{"formula": "anatase-type ZrO₂", "case": "(001) surface, 13.5 Å slab", "xc": "SCAN", "ionization potential (IP) [eV]": 6.19}
{"formula": "BiSb₃Se₂Te₄", "case": "lead-for-antimony substitution (PbSb) (site 1 of 3) in a sheet, 1 in every 6 substituted", "xc": "DFT-PBEsol", "workfunction [eV]": 5.14}
{"formula": "Sn2GeSe6", "sg": "R-3", "case": "sheet, 3 layers", "xc": "MS2", "CBM depth below vacuum [eV]": 5.38}
{"formula": "intermetallic Fe₃CoPdNi", "sg": "Amm2", "xc": "BLYP", "net magnetic moment μ [μB per atom]": 1.68}
{"formula": "CoPtSi₂ (cobalt platinum silicide)", "sg": "Pmc2₁", "xc": "PET-OMat-S (machine-learned potential)", "bulk modulus B0 [GPa]": 182}
{"formula": "beta-Ge₃N₄", "xc": "DFT-PBEsol", "volume [Å³/atom]": 12.4}
{"formula": "Sn3Ge", "sg": "P3m1", "case": "(11-20) surface, 4.5 Å film, hydrogen-capped", "xc": "DFT (r2SCAN)", "CBM depth below vacuum [eV]": 2.93}
{"formula": "Ga₄AlN₃P₂", "sg": "Cm", "case": "silicon-for-nitrogen substitution (SiN) (next to 3 Al and 1 Ga), 1 in every 9 substituted", "xc": "DFT-PBEsol", "substitution energy [eV]": 2.92}
{"formula": "Mn4Fe8CoNi3", "sg": "I4mm", "xc": "DFT (r2SCAN)", "DOS within ~0.4 eV of EF [states/eV per atom]": 0.659, "degree of spin polarisation around EF [%]": -53.83, "largest single-site spin moment (m_max) [μB]": 3.439, "mixing enthalpy with respect to P4mm MnFe₂Co and P4mm MnFe₂Ni [meV/atom]": -3.589}
{"formula": "ordered WGe₀.₅Si₁.₅", "sg": "Amm2", "case": "(010) surface, 9.2 Å slab", "xc": "DFT (r2SCAN)", "surface energy σ [J/m2]": 2.24}
{"formula": "MoAsF", "sg": "R3m", "xc": "PET-MAD-S 1.6+D3(BJ) (machine-learned potential)", "enthalpy of formation [eV/atom]": -0.99}
{"formula": "Al₃In₃P₄As₂", "sg": "Cm", "xc": "DFT-PBEsol", "volume [Å³/atom]": 23.6}
{"formula": "FeSi-type RuSi", "case": "(001) surface, 9.4 Å slab", "xc": "DFT-PBEsol", "workfunction [eV]": 4.69}
{"formula": "ZnAl₂Se₄ (zinc aluminum selenide)", "sg": "Fd-3m", "xc": "DFT-PBEsol", "⟨ε∞⟩": 8.255, "orientationally averaged refractive index in the long-wavelength limit": 2.873, "refractive index difference ne − no": 0.000}
{"formula": "CsLiH4SO5", "sg": "Cm", "case": "neutral H vacancy (site 2 of 3), 24-atom cell, from the pure elements", "xc": "SevenNet-l3i5 (machine-learned potential)", "formation energy [eV]": 2.18}
{"formula": "ordered La₂Hf₁.₅Zr₀.₅O₇", "sg": "R-3m", "xc": "MACE-MPA-0 (machine-learned potential)", "volume [Å³/atom]": 14.4}